Computed values

[DFT (PBEsol)] InAlNAs in P3m1: average DOS within approximately ±0.4 eV of the Fermi level = 0.106 states/eV per atom
[PET-OMat-S (machine-learned potential)] Cu₆PtNi in I4mm, no. 107, 1/1 superlattice: atomic volume = 12 Å^3/atom
[DFT (PBEsol)] Rb2SrCaAs2 in P-4m2: ΔH_f = -0.8 eV atom⁻¹
[r2SCAN+D3(BJ)] Sb₂SSe₂, nanosheet: EA = 4.8 eV